DFT (r2SCAN) predicts that Ba<sub>2</sub>Ga<sub>5</sub>Sn<sub>3</sub> in P-4m2 has an average interband dielectric loss factor ε″ over the 800–2500 nm band of 30.